Computed values

## rhombohedral NaBe6Br13 (R-3, #148)
HSE results
theoretical lowest direct bandgap: 4.34 eV

## cubic Sc3Al (Pm-3m, #221)
r²SCAN results
atomic volume: 21.9 A^3/atom

## Ca2AlNbO6 (P21/c), (010) surface
r²SCAN results
specific surface energy: 1.42 J/m2

## tetragonal Mg29Ga2Te32 (P-42m, #111)
r²SCAN+rVV10 results
bulk modulus B0: 35 GPa

## monoclinic LiGeO2F (C2/m, #12)
r²SCAN+rVV10 results
atomic volume: 9.9 A^3/atom

## MgAl2GeO6 (Imma)
HSE results
theoretical energy gap: 5.27 eV

## rhombohedral Sr4YBi2AlO12 (R-3, #148)
G0W0 from r²SCAN results
theoretical Eg (G0W0): 3.66 eV

## Cd15Zn16AlPTe31 (Cm)
HSEsol results
ρ_calc: 5.76 g cm⁻³
ΔE vs. competing phases: 23 meV/atom

## orthorhombic ThCo2CAs (Cmcm, #63)
r²SCAN results
site magnetic moment (max.): 0.96 Bohr magnetons
saturation magnetic polarisation Js: 0.00 T
modulus of the electron spin polarization P(EF): 0.00 %
energy change from FM to the most stable non-FM ordering: -13 meV per magnetic atom

## LiAlTiO4 (P4122)
r²SCAN results
atomic volume: 9.6 A^3/atom

## monoclinic Co4SiP3 (Pm, #6)
r²SCAN results
modulus of elasticity in shear: 128 GPa
Young's modulus: 320 GPa

## trigonal Y2CICl (P321, #150)
r²SCAN+rVV10 results
formation enthalpy: -1.52 eV/atom

## monoclinic Li4MgN2 (C2/m, #12)
r²SCAN results
formation enthalpy: -0.55 eV/atom

## orthorhombic In2TiO3 (Pnma, #62)
r²SCAN results
formation enthalpy: -2.07 eV/atom

## orthorhombic BeSiN2 (P212121, #19)
a calculation of effective masses (r²SCAN on HSE06's structure, without spin-orbit coupling) results
DOS effective mass of electrons mde: 0.92 m₀
density of states effective mass of holes mdh: 4.19 m₀
⟨mh*⟩: 2.07 m₀
smallest splitting between the lowest and next conduction bands near the conduction band minimum: 0.14 eV
lightest principal electron mass: 0.45 m₀
electron effective mass in the heaviest direction: 0.80 m₀

## hexagonal SiI2 (P63/m, #176)
r²SCAN+rVV10 results
total magnetic moment per atom: 0.00 μB/atom